Computed values

We ran harmonic transition-state theory on optB88-vdW//rev-vdW-DF2 on the reaction Al(CH3)2Cl* → Al(CH3)Cl* + CH3* on Al-terminated θ-CuAl2(001) precovered with 1.1 iPr-amd per nm² (1.83 nm² cell, iPr-amd: N,N'-diisopropylacetamidinate) (remark: the same calculation in rev-vdW-DF2 missed its lab check on clean surfaces' barriers; may be too fast, as any rise to the separated fragments isn't counted) and found that its base-10 logarithm of the forward reaction rate constant in s⁻¹ at 200 °C is 5.6, its base-10 logarithm of the forward reaction rate constant in s⁻¹ at 300 °C is 6.6, its base-10 logarithm of the forward reaction rate constant in s⁻¹ at 400 °C is 7.3 and its log₁₀ of the reaction probability per gas-surface collision at 300 °C, without blocking by the layer is 0.0. When the homogeneous gas reaction Ga(CH3)3 + Br → Ga(CH2)(CH3)2 + HBr (abstraction by Br) is calculated with transition-state theory with Eckart tunneling on CCSD(T)//ωB97X-D3(BJ) (remark: this method's rates of abstraction were about tenfold off measurements; the pair may be trapped as a complex; its basis overbinds saddles with such heavy atoms, so the barrier is probably too low), the log₁₀ of the rate coefficient in cm³ molecule⁻¹ s⁻¹ at 100 °C in the high-pressure limit is -16.0, the log₁₀ of the rate coefficient in cm³ molecule⁻¹ s⁻¹ at 200 °C in the high-pressure limit is -14.9, the log₁₀ of the rate coefficient in cm³ molecule⁻¹ s⁻¹ at 300 °C in the high-pressure limit is -14.1 and the log₁₀ of the rate coefficient in cm³ molecule⁻¹ s⁻¹ at 400 °C in the high-pressure limit is -13.5. We ran r2SCAN on a hydrogen interstitial defect adjacent to the arsenic vacancy (H_i–V_As) in zinc blende AlAs (charge 0, atom: Al with 1 H at 1.84 Å and 3 As at 2.43 to 2.53 Å, 1.8 Å from the defect) (remark: the vacancy's electrons may be shared out unevenly) and found that its QTAIM atomic charge of Al in the ground state is 1.97 e and its Δq_Bader(Al) relative to the pristine bulk is -0.02 e. When adsorbed N2O → adsorbed N2 + adsorbed O on Ir(111) bearing 2.5 Me-amd ligands per nm² (1.61 nm² cell, Me-amd: N,N'-dimethylacetamidinate) is calculated with RPBE//rev-vdW-DF2 (remark: not checked against measurements), the reaction energy at infinite separation of the adsorbed species is -1.94 eV. We ran PBEsol on rescaled r2SCAN geometries on an unsupported nanowire of diameter 0.8 nm with its axis along [110], made of tetragonal Pt2Si (space group I4/mmm, #139) (wire stoichiometry Pt12Si6, 18 atoms in the 1D unit cell) (remark: not checked against measurements) and found that its formation energy per atom relative to the parent bulk crystal at 0 K is 0.932 eV per atom and its excess energy normalized by the nominal surface area at 0 K is 1.94 J m⁻². When acidic Ti–O hydrolysis (cluster: Ti(OH)3-OTi(OH)3, model for: TiO2, etchant: aq. H3O⁺) (2 additional explicit water molecules, 1 M etchant, hydrolysis) is calculated with ωB97M-V/SMD//B3LYP-D4 (remark: this method missed its lab check; includes the metal's uptake of water; the metal may hold too few waters; forms with a further bridge, which can be much lower, were left out), the electronic energy of the pre-reaction complex with respect to the separated reactants is -96.1 kJ mol⁻¹, the transition-state electronic energy for Ti–O bond cleavage relative to separated reactants is -59.5 kJ mol⁻¹ and the product complex (PC) electronic energy relative to infinitely separated reactants is -63.1 kJ mol⁻¹. We ran r2SCAN on an O atom (bonded to 2 In and 1 Ga; 3.44 Å from the defect) at an O vacancy (charge +2; the missing O was bonded to 3 In and 1 Zn; nearest metals Zn at 2.2 Å, In at 2.4 Å, In at 2.5 Å, In at 2.6 Å and In at 3.0 Å) in amorphous phase of In-Ga-Zn-O with 5:1:3 cation stoichiometry (remark: such values missed their lab check; a learned potential made the glass) and found that its ¹⁷O quadrupole coupling C_Q (eQV_zz/h) is 5.50 MHz and its quadrupolar asymmetry parameter ηQ is 0.24. We ran G0W0@ωB97X-D3(BJ)//ωB97X-D3(BJ) on gaseous Hf(OtBu)3 (name: tris(tert-butoxo)hafnium) (remark: not checked against measurements) and found that its ionisation energy of occupied level 7, counted from the highest, degenerate levels grouped is 13.1 eV, its ionisation energy of occupied level 8, counted from the highest, degenerate levels grouped is 13.4 eV, its ionisation energy of occupied level 9, counted from the highest, degenerate levels grouped is 13.9 eV, its ionisation energy of occupied level 10, counted from the highest, degenerate levels grouped is 15.3 eV, its ionisation energy of occupied level 11, counted from the highest, degenerate levels grouped is 15.8 eV and its ionisation energy of occupied level 12, counted from the highest, degenerate levels grouped is 18.1 eV. When a near-interface Ge vacancy in SiO2/Ge(001) (depth 4.9 Å in Ge (interface 1), site coordinated by 4 Ge) is calculated with HSE06 (remark: one site in one model; one charge is only metastable; a nearby site is lower; a lower state of another sort isn't counted; not converged with the cell's size; this method missed its lab check), the -3/-4 trap level above the germanium valence band edge is 0.99 eV, the thermodynamic transition level (-3/-4), energy below the conduction band minimum of Ge is -0.33 eV, the -3/-4 CTL referenced to the VBM of amorphous SiO2 is 4.39 eV and the thermodynamic transition level (-3/-4), energy below the conduction band minimum of amorphous SiO2 is 3.08 eV. We ran rev-vdW-DF2 on the reaction ScCp2Cl* → ScCp2* + Cl* on Al/Sc-terminated Al3Sc(111) precovered with 6.9 Cl per nm² (2.03 nm² of surface per periodic cell) (remark: the barrier may be too high, as the path starts above the reactants' lowest state) and found that its Sc-Cl bond length in the transition state (breaking bond) is 3.51 angstrom, its imaginary frequency of the transition state (magnitude, rigid slab) is 14 cm⁻¹, its net Bader charge of the adsorbate at the transition state is -0.26 e and its ΔZPE‡ (forward) is -0.01 eV. When a freestanding (001)-oriented rutile TiO2 (P42/mnm) film 10 cation layers thick ((2×2) cell, 8 HF(ads)/84 Å² on each side) is calculated with r2SCAN+rVV10 (remark: not checked against measurements; sensitive to the arrangement of H), the mean bond length of F bound to 1 cation (at the face with the lower vacuum level) is 1.82 Å, the mean Bader charge of F bound to 1 cation (at the face with the lower vacuum level) is -0.66 e, the mean bond distance from F to its 2 nearest-neighbor cations at the surface where the vacuum level is lower is 2.00 angstrom, the avg. F Bader charge (bound to 2 cations, lower-E_vac face) is -0.75 e, the mean bond distance from O to its 2 nearest-neighbor cations at the surface where the vacuum level is lower is 1.83 angstrom and the avg. O Bader charge (bound to 2 cations, lower-E_vac face) is -1.09 e. When yttrium substituting for hafnium adjacent to tantalum substituting for hafnium (YHf–TaHf) in polar orthorhombic HfO2 (space group Pca21, #29) (charge -1, spin 1/2, about C1 symmetry, nucleus: Y with 7 O at 2.19 to 2.35 Å, part of the defect, 3.7 Å from the atom with the most spin) is calculated with HSE06 (remark: hardly checked against measurements for such a metal; the electron may be partly the host's own; the isotropic part lacks core polarization), the isotropic hyperfine constant a of yttrium-89 is -0.18 MHz and the Y-89 axial HFCC b (A∥ = a_iso + 2b) is -0.09 MHz. We ran r2SCAN molecular dynamics on the recoil ejection of Al2Cl5 from the surface of hydroxylated α-Al2O3(0001), with 15.3 bridging OH per nm², then modified (OH replaced by Cl: 15.3 per nm²) (outward momentum normal to the surface imparted to the entire Al2Cl5 moiety, attached via 2 Al–Cl bonds with its Al lying 1.71 Å beneath the topmost atom, 1.37 nm² simulation cell, 0 K) (remark: not checked against measurements) and found that its estimated asymptotic outward kinetic energy of Al3Cl9 for an initial recoil energy of 3.395 eV is 0.16 eV. When the etch step (*Ge)(*Si)Si(OH)2 + H2O(g) + H2O(g) → (*Si)Si(OH)3 + *GeH + H2O(g) (H2O breaking the Si-Ge back bond, with a second H2O as the proton's relay; once the site has reacted with 1 H2O) on H/Si0.5Ge0.5(100)-(2×1) at a coverage of one H on each dimer atom (Si with initial-state bonds to O at 1.64 and 1.65 Å, to Si at 2.36 Å and to Ge at 2.40 Å, 2.40 Å bond cleaving, in a 1.22 nm² cell) is calculated with transition-state theory on rev-vdW-DF2//r2SCAN+rVV10 (remark: r2SCAN+rVV10 missed its lab check on barriers; one random arrangement of the alloy), the common logarithm of the rate coefficient in s⁻¹ for crossing the barrier from the adsorbed state at 25 °C is -8.8, the common logarithm of the rate coefficient in s⁻¹ for crossing the barrier from the adsorbed state at 250 °C is -0.2 and the common logarithm of the rate coefficient in s⁻¹ for crossing the barrier from the adsorbed state at 600 °C is 4.4. When thermal-mode ALD of Ti5Si3, step 1 Ti(C6H6)2, step 2 SiH2I2, on the Ti5Si3(0001) growth surface with both Si and Ti in the terminating layer (doses: 10 Pa for 2 s then 100 Pa for 10 s, with 5 s purges) is calculated with a mean-field microkinetic model on rev-vdW-DF2 (worse than guessing on published processes) (remark: this model missed its lab check; growth from the precursor alone may be false; the model has no sink for the precursor's carbon, so any that stays limits growth; no growth of Ti5Si3, with solid SiC favoured; that may be false, as this functional puts deposition too far uphill), the net Si gain per ALD cycle at a substrate temperature of 400 °C is 0.00 atoms/nm² and the net Ti gain per ALD cycle at a substrate temperature of 400 °C is 0.00 atoms/nm². We ran r2SCAN on cleavage through a sheet of C on N sites in the (10-10) plane of AlN (space group P63mc) (wurtzite structure, 1.62 C per nm² or 1 per 4 primitive cells of the plane, neutral cell, cut between atomic planes 1.79 Å apart, with Al and N outermost on both sides) and found that its tensile stress across the cleavage plane when rigidly opened by 0.25 Å is 37.9 GPa, its tensile stress across the cleavage plane when rigidly opened by 0.45 Å is 43.9 GPa, its tensile stress across the cleavage plane when rigidly opened by 0.65 Å is 41.1 GPa, its tensile stress across the cleavage plane when rigidly opened by 0.9 Å is 33.6 GPa, its tensile stress across the cleavage plane when rigidly opened by 1.4 Å is 18.7 GPa and its tensile stress across the cleavage plane when rigidly opened by 2.2 Å is 5.93 GPa. We ran harmonic transition-state theory on r2SCAN+rVV10//rev-vdW-DF2 on the reaction TiCpCl3* → Ti(cyclo[CCHCHCHCH])Cl3* + H* on Al-terminated γ-TiAl(110) precovered with 5.8 C2H5 per nm² (1.37 nm² cell) (remark: the same calculation in rev-vdW-DF2 missed its lab check on clean surfaces' barriers; the surface itself rearranges; may include a further rebuilding of the surface; the slab's lower magnetic state isn't used; may be too fast, as any rise to the separated fragments isn't counted) and found that its base-10 logarithm of the forward reaction rate constant in s⁻¹ at 200 °C is -16.1, its base-10 logarithm of the forward reaction rate constant in s⁻¹ at 300 °C is -11.2, its base-10 logarithm of the forward reaction rate constant in s⁻¹ at 400 °C is -7.8 and its log₁₀ of the reaction probability per gas-surface collision at 300 °C, without blocking by the layer is -23.5. When SiH4 on the Si-terminated (110) surface of Mo3Si precovered with 17.7 F/nm² (1.35 nm² of surface per periodic cell) is calculated with optB88-vdW//rev-vdW-DF2 (remark: the same calculation in rev-vdW-DF2 missed its lab check on clean surfaces; the surface itself rearranges; it may split as it lands), the adsorption energy E_ads (negative = bound) is -0.27 eV. When S bound to the Ni vacancy in cubic Ni3Si (space group Pm-3m, #221) (S coordinated by 11 Ni and 1 Si, one Si displaced from its site onto the Ni sublattice, vacancy formation energy included, S from H2S with H2 as by-product, removed Ni referenced to elemental Ni) is calculated with PBEsol on rescaled r2SCAN geometries (remark: not checked against measurements), the solution energy without ZPE correction is 2.17 eV and the solution energy including r2SCAN zero-point energy is 2.07 eV. When tetragonal (P42/nmc) HfO2 with Ca on 3.12% of the cation sites and W on 3.12% of the cation sites (stress-free, one quasi-random Hf30CaWO64 cell) is calculated with PBEsol (remark: not checked against measurements), the shortest lattice parameter of the pseudocubic cell is 5.059 angstrom, the intermediate pseudocubic lattice constant is 5.063 angstrom and the largest pseudocubic lattice parameter is 5.169 angstrom. We ran HSE06 on V_O near the SiO2/4H-SiC interface, polar (0001) and (000-1) faces (0.7 Å into a-SiO2 from interface 2, SiO2/4H-SiC(000-1) (C face)) (remark: one site in one model; one charge is only metastable; the defect moves or rebonds away from this site; this method missed its lab check) and found that its Fermi level above the 4H-SiC VBM at which charge states 0 and -2 have equal formation energy is 3.61 eV and its Fermi level above the 4H-SiC VBM at which charge states -1 and -2 have equal formation energy is 3.26 eV. We ran LAK on r2SCAN geometries on Zn2SnO4 (P4122) with H on 3.12% of the O sites (1.5×10²¹ cm⁻³) (periodic array of neutral dopants, site beside 3 Zn and 1 Sn, at the undoped r2SCAN lattice, site symmetry 1, no spin-orbit coupling) (remark: the same calculation in HSE06 missed its lab check) and found that its c-axis optical effective mass of the undoped host at the same electron density in the rigid-band approximation is 0.460 m_0 and its optical effective mass normal to c of the undoped host at the same electron density in the rigid-band approximation is 0.470 m_0. When the recoil ejection of SiHBr from the surface of HBr-modified Si(100) (5.1 HBr nm⁻² added to the bare p(2×2) buckled-dimer surface) (SiHBr with 2 Si-Si bonds to the surface given 10.37 eV of translational energy straight out along the normal, its Si starting 2.12 Å under the highest atom, single run in a 1.18 nm² cell at 0 K) is calculated with r2SCAN molecular dynamics, the restoring force on the SiHBr group at t = 121.1 fs is 0.52 eV/Å and the restoring force on the SiHBr group at t = 147.5 fs is 0.20 eV/Å. When the aqueous conversion of [Fe(C2H5O7P2)(H2O)4]⁻ (octahedral, quintet, ligand bound by 2 phosphoryl O, protonated at alcohol O and phosphoryl O) to [Fe(C2H5O7P2)(H2O)3]⁻ (trigonal bipyramidal, quintet, ligand bound by 2 phosphoryl O, protonated at alcohol O and phosphoryl O) (balanced by liquid water; ligand, in any protonation state: 1-hydroxyethane-1,1-diphosphonate) is calculated with LC-ωPBE-D3(BJ)/SMD//B3LYP-D4 with no outer waters (remark: not checked against measurements), the standard-state Gibbs free energy change (25 °C) is 12.3 kJ mol⁻¹. When the band of the umbrella of CH3 bonded to N (2 modes per cell) at the reacting site before the step (O)2Hf(NEtMe)2* + H2O → (O)2Hf(NEtMe)(OH)* + HNEtMe (earlier: Hf(NEtMe)4 binds at O-H and loses NEtMe as HNEtMe, then the grafted group loses NEtMe as HNEtMe to another O-H) on a-SiO2 terminated by OH at an areal density of 4.1 nm⁻² (cell covering 1.5 square nanometres) is calculated with r2SCAN+rVV10 (remark: such values missed their lab check in r2SCAN+rVV10; one small patch, and a learned potential made the glass), the mean harmonic wavenumber weighted by IR intensity is 1438 cm⁻¹. When vacancy-mediated zirconium diffusion in cubic RuAl (space group Pm-3m, #221) (initial configuration Zr on Ru site plus V(Ru), ground-state pair has Zr shifted to the Al site) is calculated with PBEsol on r2SCAN geometries (remark: not checked against measurements; an upper bound; activation energies built on it missed their lab check), the migration barrier in all three dimensions is 2.61 eV and the maximum saddle-point energy of the dopant-moving jumps, with the lowest dopant–vacancy pair as zero is 1.57 eV. When the etch reaction SrF2(s) + 2 CH3OH(g) → Sr(OCH3)2(g) + 2 HF(g) of SrF2 (bulk) (space group Fm-3m) is calculated with r2SCAN+rVV10, the energy change of the overall reaction per etched atom is 6.06 eV. When an O atom (neighbours Zn at 1.87 Å (which has 4 O), Zn at 1.93 Å (4 O), Zn at 1.93 Å (4 O), In at 2.29 Å (4 O); 2.53 Å from the defect) at an O vacancy with one H 2.8 Å away (charge -1; as H on metal; the missing O was bonded to 1 In, 1 Ga and 2 Zn; the metals nearest to the vacant site are Ga at 1.5 Å, In at 1.8 Å, Zn at 2.7 Å, Zn at 2.9 Å and Zn at 3.0 Å) in amorphous phase of In-Ga-Zn-O with 3:1:2 cation stoichiometry is calculated with r2SCAN (remark: not checked against measurements; a learned potential made the glass; it may ionize in a larger cell; metals trap two of the electrons, and in HSE06 such forms are almost never as stable as charge +1; without the cell's charged background, about 0.2 eV higher per unit of positive charge; with the core hole its sign may differ), the initial-state oxygen 1s core-electron binding energy minus its mean value in the film without defects is -0.44 eV and the ΔEB(O 1s, initial state) with respect to the same site in the defect-free cell is -0.74 eV. We ran PBEsol on r2SCAN geometries on an interstitial metal atom, Mn, in organosilicate low-k dielectric (SiCOH) with [CH3]/[Si] = 2/3 (for q = 0, averaged over cells with only the lowest-energy site of each counted) (remark: not checked against measurements; the glass is a bond-switching model) and found that its solution energy with bulk manganese as the reference state is 3.40 eV and its solution energy with a gas-phase Mn atom as reference is -1.15 eV. When the oxygen vacancy adjacent to nitrogen substituting for oxygen (VO–NO) in cubic Y2O3 (charge +2, spin 1/2, about C1 symmetry, nucleus: Y with 4 O at 2.16 to 2.24 Å and 1 N at 2.21 Å, 2.21 Å from the atom with the most spin) is calculated with HSE06 (remark: the isotropic part lacks core polarization), the isotropic hyperfine constant a of yttrium-89 is -27.4 MHz and the Y-89 axial HFCC b (A∥ = a_iso + 2b) is -7.63 MHz. When an oxygen interstitial defect (O_i) in α-GaN (defect charge -2, point group C3v) is calculated with PBEsol at r2SCAN's lattice, the ⟨d(O–Ga)⟩ over 3 Ga neighbors of the defect O is 1.901 angstrom. We ran RPBE on r2SCAN geometries on a manganese interstitial defect (Mn_i) in cubic RuSi (space group Pm-3m, #221) (remark: not checked against measurements; it pushes an atom of Si off its site) and found that its E_sol(Mn) vs. bulk Mn is 5.65 eV.